Computed values

## amorphous HfO2 with 6.7 OH per nm², reaction MoO2Cl2 → MoO2Cl* + Cl* at a full inhibitor layer of ethanol (bound by EtOH + OH* → C2H5O* + H2O; 5.9 per nm²), 1.19 nm² cell
r²SCAN+rVV10 results
remark: one patch of a glass that a learned potential made
Bader net atomic charge of the reacting Hf at the saddle point: 2.64 e
Bader net atomic charge of the reacting O at the saddle point: -1.16 e
Bader net atomic charge of the reacting Mo at the saddle point: 2.57 e
Bader net atomic charge of the reacting Cl at the saddle point: -0.71 e

## β-Si3N4(0001) with 6.0 NH2 and 6.0 NH per nm², etch step (*N)2(*NH)HfF + H2O(g) → (*N)2HfF(OH)···*NH2 (H2O adding across the Hf-N back bond (to *NH); Hf in place of the reacting Si atom; the site also has a dative bond to *NH), 1.50 nm² cell
r²SCAN+rVV10 results
remark: charges from the smooth valence density
partial charge (Bader) on the reacting hafnium at the transition state: 2.52 e
partial charge (Bader) on the reacting nitrogen at the transition state: -1.79 e
partial charge (Bader) on the reacting oxygen at the transition state: -1.32 e
partial charge (Bader) on the reacting hydrogen at the transition state: 0.59 e

## α-cristobalite SiO2(101) with 4.9 single silanols per nm², reaction O-Hf(C5H5)(NMe2)2* + H → O-Hf(C5H5)(NMe2)* + HNMe2 (ligand's removal by a hydrogen atom; following O-H* + HfCp(NMe2)3 → O-Hf(C5H5)(NMe2)2* + HNMe2; the grafted Hf is bonded to one O of the surface), 1.63 nm² cell
r²SCAN+rVV10 results
Bader net atomic charge on the reacting Hf atom, transition state: 2.31 e
Bader net atomic charge on the reacting N atom, transition state: -1.10 e
Bader net atomic charge on the reacting H atom, transition state: -0.09 e

## Ru(0001) (clean surface), reaction HfCl4 → HfCl3* + Cl* at a full inhibitor layer of ethanol (bound by EtOH → C2H5O* + ½ H2; 5.7 per nm²), less one molecule per cell,, cell footprint 1.57 nm²
r²SCAN+rVV10 results
remark: an unconfirmed saddle; the inhibitors move aside, over an unknown barrier
Bader net atomic charge of the reacting Hf at the saddle point: 2.35 e
Bader net atomic charge of the reacting Cl at the saddle point: -0.57 e